Simulation summary

Within MS2, tetragonal ordered In₀.₅Al₀.₅P (space group P-4m2) (-0.5% strain applied along the [110] axis) is found to have a cell volume per atom of 23 Å^3/atom.